Simulation summary

At the AM05 level, a Lu<sub>Y</sub> center in yttrium iridium palladium carbide Y<sub>2</sub>IrPdC (No. 123) (1 in 12) shows an electronic density of states near the Fermi level (within about 0.4 eV) of 0.418 states/eV per atom. According to PBEsol, the tantalum copper germanide Ta<sub>5</sub>Cu<sub>4</sub>Ge<sub>4</sub> (No. 87) has an electronic density of states near the Fermi level (within about 0.4 eV) of 0.295 states/eV per atom, a Hill-averaged shear modulus G<sub>H</sub> of 92.44 GPa, a Hill Young's modulus E<sub>H</sub> of 239.9 GPa, an elastic constant C<sub>11</sub> of 293.2 GPa, an elastic constant C<sub>12</sub> of 158.9 GPa and an elastic constant C<sub>13</sub> of 145.9 GPa. According to HSE06, CoPd5Cu6Sn4 (Fmmm) has an electronic density of states near the Fermi level (within about 0.4 eV) of 0.300 states/eV per atom, a spin polarisation near the Fermi level of 0.62 % and a maximum spin magnetic moment on a single atom of 1.987 μ_B. At the r2SCAN level, a Cu<sub>Ag</sub> center (10-fold site) in Ba<sub>5</sub>Ag<sub>3</sub> intermetallic (No. 69) (1 in 12) shows an electronic density of states near the Fermi level (within about 0.4 eV) of 0.982 states/eV per atom. According to SOGGA, Ca<sub>3</sub>YNi<sub>8</sub> intermetallic (No. 8) has an electronic density of states near the Fermi level (within about 0.4 eV) of 0.853 states/eV per atom. According to r2SCAN-L, TiMo<sub>2</sub>Al<sub>2</sub> intermetallic (No. 127) has an electronic density of states near the Fermi level (within about 0.4 eV) of 0.409 states/eV per atom. At the SOGGA level, Sc<sub>2</sub>IrAg intermetallic (No. 123) shows an electronic density of states near the Fermi level (within about 0.4 eV) of 0.632 states/eV per atom. At the LAK level, Bi substituting for Pb in PbTe3 (P4/nmm) (1 in 8) shows an electronic density of states near the Fermi level (within about 0.4 eV) of 0.412 states/eV per atom.